Simulation summary

Compound & Symmetry & System & Functional & Result & experimental value \\
\hline
ordered Mg$_2$Sn$_{0.75}$Ge$_{0.25}$ & Pm-3m & - & DFT-PBEsol & density 3.525 g/cm³; mean distance to the nearest neighbour 2.839 Å; lattice constant a 6.646 Å; mean distance from Ge to its 8 nearest neighbours 2.819 Å; mean distance from Sn to its 8 nearest neighbours 2.898 Å & - \\
zinc-blende SeZn & - & -2.4% uniaxial strain along [001], other dimensions held & HSE06@PBE & computed smallest direct gap 2.448 eV & unstrained SeZn (zincblende, F-43m): band gap = 2.82 eV (direct) \\